Simulation summary

Experimentally, bulk W (β, Pm-3n) has a band gap of 0 eV (a metal, no gap). With DFT-r2SCAN, we obtain for A15 W(111) (d_slab = 6.9 Å) a calculated energy band gap of 0.00 eV.
Calculations on ZrSn2GeSi2N8 (Pm) with AM05 yield a calculated energy band gap of 1.29 eV.
In the lab, bulk AgCl (Fm-3m) shows a band gap of 3.2 eV (298 K). Calculations on B1 AgCl(001) (d_slab = 11.2 Å) with DFT-PBE yield a calculated energy band gap of 1.13 eV.
With r2SCAN+rVV10, we obtain for monoclinic C4MoZr3(010) (C2/m) (d_slab = 8.1 Å) a calculated energy band gap of 0.00 eV.
Calculations on the (010) surface of Si4CGe3 (Cm) (3.7 Å film) with r2SCAN+D3(BJ)-ATM yield a calculated energy band gap of 0.87 eV.
Calculations on antifluorite Ir2P(111) (d_slab = 19.4 Å) with DFT-PBE yield a calculated energy band gap of 0.00 eV.
In the lab, bulk SnSe2 (P-3m1) shows a band gap of 1.03 eV. With PBE+D3(BJ), we obtain for a sheet of 1T-SnSe2 (P-3m1) (2 layers) a calculated energy band gap of 0.64 eV.
Calculations on SnSi3C2Ge2 (P3m1) with DFT-PBE yield a calculated energy band gap of 0.00 eV.